First-principles data

formula & symmetry & functional & bulk modulus [GPa] \\
\hline
Lu5NiPb3 & P63/mcm & r2SCAN & 67 \\